conversion of TaNBr₂* + H* to TaNBr* + HBr* on the N termination of ε-TaN(101̄1)
functional: rev-vdW-DF2
remark: this method missed its lab check; only an estimate, as no saddle converged; the top lies below the separated reactants or products
activation energy relative to the separately adsorbed reactants: 2.32 eV

bare GaAs(110) following chlorine adsorption, 11.8 × 10¹⁴ cm⁻² Cl added, reaction 1/2 Cl2(g) → Cl(surface), 1.35 nm² cell
functional: r2SCAN+rVV10
remark: this method missed its lab check on metals; a rebuilt layer, which a real surface needn't reach
ΔEr averaged over coverage from 0 to this value: -1.64 eV
ΔEr averaged over the coverage interval starting at 8.9 nm⁻² and ending at this coverage: -1.19 eV

4H-SiC (P63mc), interstitial N, 4H polytype, charge 0, spin 1/2, about Cs symmetry, nucleus: Si with 4 C at 1.79 to 1.88 Å, 1.79 Å from the atom with the most spin, mean of 2 alike
functional: PBEsol on HSE06 geometries
∫(ρ↑ − ρ↓) dV over the atom's Voronoi cell: 0.013 electrons

HF-mediated Si–Sn bond scission in the SiGeSn model cluster SiH₂(OH)-SnH₃ in water, 3 further explicit waters, etchant at 1 mol/L, associative path
functional: DLPNO-CCSD(T)/CBS//B3LYP-D4 plus ωB97M-V/SMD solvation
remark: this method missed its lab check; the change with temperature is unreliable
per-bond log10 TST rate (rate in s⁻¹) for 1 M etchant at T = 80 °C: 0.9

Cu(111) (clean surface), reaction HfCp(NMe2)3 → Hf(C5H5)(NMe2)2* + NMe2* (HfCp(NMe2)3 = (cyclopentadienyl)tris(dimethylamido)hafnium), 0.88 nm² cell, gas at 10 Pa
functional: transition-state theory on r2SCAN+rVV10
remark: this method missed its lab check on sticking probabilities; crowded by its periodic images
log10 of the first-order pre-exponential factor for reaction of the adsorbed species in s⁻¹ at 250 °C: 12.0
common logarithm of the forward reaction rate coefficient (per second, from the adsorbed state) at 250 °C: 6.2

the gas-phase ion-pair formation e⁻ + Mo(OEt) → Mo⁺ + OEt⁻ + e⁻
functional: PBE0-D3(BJ)//ωB97X-D3(BJ)
remark: not checked against measurements
Eth (thermochemical, 0 K): 8.59 eV

amorphous Si₃N₄ with surface densities of 4.3 NH₂ and 4.3 NH per nm², methoxo(methyl)bis(methylcyclopentadienyl)hafnium adsorbed on a full inhibitor layer of acetic acid (bound by AcOH + NH2* → C2H3O2* + NH3; 4.3 per nm²), less one molecule per cell,, 1.16 nm² cell
functional: transition-state theory on HSE06-D3(BJ)//r2SCAN+rVV10
remark: not checked against measurements; one patch of a glass that a learned potential made; the slab has a lower form; with estimated vibrations
activation energy for molecular desorption from the Arrhenius equation at 250 °C: 1.00 eV
base-10 logarithm of the rate constant for desorption of the intact molecule in s⁻¹ at 150 °C: 6.9
base-10 logarithm of the rate constant for desorption of the intact molecule in s⁻¹ at 250 °C: 9.2
base-10 logarithm of the rate constant for desorption of the intact molecule in s⁻¹ at 350 °C: 10.7

Al2 Pt1 (Fm3̄m), C bound to the Pt vacancy, C next to 8 Al
functional: RPBE on rescaled r2SCAN geometries
remark: not checked against measurements; a lower, broken-up form of the interstitial isn't counted
binding energy of interstitial carbon to the vacancy excluding ZPE (positive for attraction): 2.40 eV
zero-point-corrected vacancy binding energy E_bind of interstitial C (ZPE from r2SCAN, positive when binding is favorable): 2.47 eV

CoSi2 (Fm-3m), Mg on Si's site
functional: r2SCAN
q_Bader(Mg): 1.59 e
local magnetic moment on Mg: 0.0 μB
relaxation volume: 6.7 Å³
d_min(Mg-Co): 2.41 Å
d_min(Mg-Si): 2.70 Å

SiF₄ on the Co/Si-terminated (100) surface of CoSi
functional: detailed balance with unit sticking on rev-vdW-DF2
remark: this method missed its lab check on binding energies
base-10 logarithm of the desorption rate constant in s⁻¹ at 200 °C: 12.8
base-10 logarithm of the desorption rate constant in s⁻¹ at 300 °C: 13.1
base-10 logarithm of the desorption rate constant in s⁻¹ at 400 °C: 13.2

amorphous InGaZnO4, In atom (bonded to 5 O; 3.85 Å from the defect) at interstitial H (charge +1; as a hydroxyl; nearest metals Ga at 2.3 Å, In at 2.7 Å, In at 2.8 Å, Ga at 2.8 Å and In at 3.0 Å)
functional: LAK on r2SCAN geometries
remark: such values missed their lab check, which had only other elements; a learned potential made the glass
indium-115 quadrupolar coupling C_Q: 330 MHz

P21/c monoclinic phase of Hf₀.₅Zr₀.₅O₂ with Sb dopants at 12.5% of cation sites and charge-neutralizing O vacancies at 3.12% of sites, stress-free, one quasi-random Hf14Zr14Sb4O62 cell
functional: HSE06 on r2SCAN+rVV10 geometries
remark: not checked against measurements
energy relative to the polar orthorhombic Pca2_1 phase: -47.7 meV per formula unit

bare TiN(100), reaction [C4H7O]* + Ru(dmbd)(CO)3 → [C4H7O]Ru(dmbd)(CO)2* + CO (Ru(dmbd)(CO)3 = tricarbonyl(2,3-dimethylbutadiene)ruthenium) at a full inhibitor layer of butanal (bound by butanal → C4H7O* + ½ H2; 5.6 per nm²), less one molecule per cell,, 1.78 nm² cell, gas at 10 Pa
functional: transition-state theory on optB88-vdW//r2SCAN+rVV10
remark: not checked against measurements; from a constrained structure, not a true saddle; its electronic state is in doubt; the final products' energy is unknown; with estimated vibrations
log10 of net reaction events per site per second at 150 °C, disregarding competing reactions: -38.8
log10 of net reaction events per site per second at 250 °C, disregarding competing reactions: -32.1
log10 of net reaction events per site per second at 350 °C, disregarding competing reactions: -27.5

water-induced Ge–Si bond scission in aqueous GeH(GeH₃)₂-SiH₃ (a molecular model of SiGe), 3 further explicit waters, in pure water, direct path with no adduct
functional: LC-ωPBE-D3(BJ)/SMD//B3LYP-D4
remark: this method missed its lab check
ΔG of the reactant complex vs. separated reactants (25 °C): 18.7 kJ/mol
Gibbs free energy change from the isolated reactants to the first transition state, where the germanium–oxygen bond forms and the germanium–silicon bond breaks, at 25 °C: 215.9 kJ/mol
G(intermediate) − G(separated reactants) at 25 °C (bond broken, new group on the center): 195.0 kJ/mol
G(product complex) − G(separated reactants) at 25 °C: 35.1 kJ/mol

amorphous In-Ga-Zn oxide (In:Ga:Zn = 1:3:2), Ga atom (bonded to 4 O at 1.82 to 1.91 Å), defect-free, quenched sample 3
functional: r2SCAN with semicore states
remark: such values missed their lab check; a learned potential made the glass; the sign means little, as η is near 1
NQCC C_Q for Ga-71: 21.1 MHz

C + W system (two neutral atoms in free space), lowest electronic state found, classical scattering by the repulsive part of the potential, W striking C at rest, by laboratory energy
functional: scalar-relativistic r2SCAN
remark: not checked against measurements
nuclear stopping power per unit atomic number density at 1631 eV: 483 eV Å²
nuclear stopping power per unit atomic number density at 4892 eV: 887 eV Å²
nuclear stopping power per unit atomic number density at 16306 eV: 1480 eV Å²
nuclear stopping power per unit atomic number density at 48918 eV: 2080 eV Å²

a Si dangling bond (backed by one Ge, one O and one Si) near the interface of HfO2/SiO2 on Si0.5Ge0.5(001) strained to Si, 0.4 Å into the Si0.5Ge0.5 from interface 4, the lower (001) face of Si0.5Ge0.5 against SiO2, total charge +1, reaction: Si-H + H in a bond of the channel → bare Si + H2
functional: r2SCAN
remark: one path at one site in one model; the same calculation in HSE06 missed its lab check
forward energy barrier: 1.19 eV
reverse barrier: 0.92 eV
reaction energy ΔEr (EFS − EIS): 0.27 eV

MoO2Br2 adsorbed on Mo(110) precovered with 10.7 Si per nm², 1.12 nm² cell
functional: r2SCAN+rVV10//rev-vdW-DF2
remark: the same calculation in rev-vdW-DF2 missed its lab check on clean surfaces; an adsorbed state may be short-lived; it may split as it lands
ΔE_ads relative to the clean surface (positive = weaker adsorption): 3.16 eV

layer of adsorbed N atoms on Si/Ti-terminated C54 TiSi₂(131) (lattice parameters a < b < c), 1.11 nm² cell
functional: r2SCAN+rVV10//rev-vdW-DF2
remark: not checked against measurements; lies above a mixture of thinner and denser layers in rev-vdW-DF2
mean reaction energy per adsorbate for forming the adlayer from N₂(g), at 5.4 nm⁻²: -1.41 eV

Pca2₁ ZrO₂ with 3.12% Mg on cation sites, compensated by vacancies on 1.56% of O sites, (001) film at +3% biaxial strain, one quasi-random Zr31MgO63 cell, single domain, axis 1 the long one and 3 along the polarization as counted from fluorite
functional: PBEsol
remark: not checked against measurements
effective piezoelectric coefficient d33,f of a clamped film along the film normal: -7.87 pm/V

O vacancy near the interface of an amorphous HfO₂ layer on a MoS₂ monolayer, 2.1 Å into the amorphous HfO2 from interface 1, at a site bonded to 3 Hf
functional: HISS
remark: one site in one model; shallow levels aren't counted; a lower structure may be missing
q (stable for all EF in the 1L-MoS₂ gap): 2 e

H-capped silicon (100)-(2×1) surface, one H on each atom of the dimers, reaction Si-H* + MoO2Cl2 → Si-MoO2Cl* + HCl at a full inhibitor layer of butylphosphonic acid (bound by BuPO3H2 + H* → PC4H10O3* + H2; 5.1 per nm²), 1.18 nm² cell, gas at 10 Pa
functional: transition-state theory on r2SCAN+rVV10
remark: not checked against measurements; from a constrained structure, not a true saddle; other bonds change too; the final products' energy is unknown; with estimated vibrations
log10 of net reaction events per site per second at 250 °C, disregarding competing reactions: -38.6
log10 of net reaction events per site per second at 400 °C, disregarding competing reactions: -29.9
log10 of net reaction events per site per second at 550 °C, disregarding competing reactions: -24.3

gaseous BF(OH)2
functional: PBE0-D3(BJ)
d_B-F (central atom-ligand bond): 1.333 Å
d_B-O (central atom-ligand bond): 1.352 Å
q(B) of the central atom, IAO: 0.84 e
q_Bader(B), central atom: 2.42 e

the gas-phase dissociation Ta(OH)4 → Ta(OH)3 + OH
functional: PBE0-D3(BJ)//ωB97X-D3(BJ)
remark: not checked against measurements
bond strength (BDE, 0 K): 4.46 eV